compound, space group, system, functional, remark, result
(010) CuAlSTe surface, Cc, 11.9 Å film, r2SCAN, -, ionization potential 5.4 eV
VMoPt14, P4/mmm, "neutral H interstitial, 32-atom cell", r2SCAN, -, largest shift of a host atom 0.053 Å
Ag4CuPd5, Amm2, -, EAM (force field), -, volume 15 Å³ per atom
Y₆Si₂SbTe₃, P1̄, "neutral V_Si, 36-atom cell", r2SCAN, -, density of states within about 0.4 eV of the Fermi level 0.314 states/eV per atom
Sn₃Ge₇Si₂, Cm, -, r2SCAN, "doubtful: the average over energy may be far from the value at the Fermi level itself, and can even change the other way", density of states within about 0.4 eV of the Fermi level 0.033 states/eV per atom
ScTi₃P₂, I4mm, -, r2SCAN, -, density of states within about 0.4 eV of the Fermi level 0.736 states/eV per atom
MgZn₃S₃Te, Pm, "neutral V_Zn (site 2 of 3), 32-atom cell, from the pure elements", r2SCAN, -, formation energy 3.4 eV
Mg₃Pd₄Sb, R3̄m, -, r2SCAN+SOC, -, density of states within about 0.4 eV of the Fermi level 0.290 states/eV per atom
(110) YSc₂Al surface, P4mm, 9.4 Å film, BEEF-vdW, -, density of states within about 0.2 eV of the Fermi level 1.359 states/eV per atom
Ca2Pd2In3, C2/m, -, PET-OMat-S (machine-learned potential), without LO-TO splitting, highest zone-center phonon frequency 185 cm⁻¹
Hf2PbC, P63/mmc, "Si substituting for C, 1 in 8", r2SCAN+SOC, -, density of states within about 0.4 eV of the Fermi level 0.380 states/eV per atom
YB₆, Pm3̄m, "Te_B, 1 in 24", vdW-DF3-opt1, -, density of states within about 0.4 eV of the Fermi level 0.159 states/eV per atom
ordered In₀.₈Ga₀.₂N, R3m, "neutral Fᵢ, 30-atom cell", r2SCAN, -, net spin moment of the cell 1 μB; largest spin moment on one atom 0.721 μB
Mg₃Hf₂TaN₆, C2/m, -, r2SCAN, -, density of states within about 0.4 eV of the Fermi level 0.159 states/eV per atom
Sc₃Ru₂Ni, P4/mmm, -, HSE06, doubtful: it includes the strain energy of another functional's geometry, formation energy -0.7 eV per atom
LiLa₂FeO₆, R3̄, "Lu_La, 1 in 8", r2SCAN+rVV10, not the ground state, substitution energy 0.9 eV